Computed values

- substitutional carbon (C_O) with additional hydrogen near the a-Al2O3/a-InGaZnO4 heterointerface, 6.9 Å into the amorphous InGaZnO4 from interface 1: r2SCAN (remark: one site in one model; includes a wider rearrangement of the stack; an unsure charge correction; the passivant doesn't stay bonded at the defect; its depth differs with its charge; not checked against measurements) binding energy of H relative to interstitial H at 4.7 Å into the amorphous InGaZnO4, positive for bound, EF at the a-InGaZnO4 VBM -0.20 eV, binding energy relative to interstitial H 4.7 Å into amorphous InGaZnO4, bound positive, midgap Fermi level of amorphous InGaZnO4 -0.20 eV, hydrogen binding energy with respect to interstitial H 4.7 Å into amorphous InGaZnO4 (positive = bound), Fermi level at the conduction-band minimum of amorphous InGaZnO4 -0.20 eV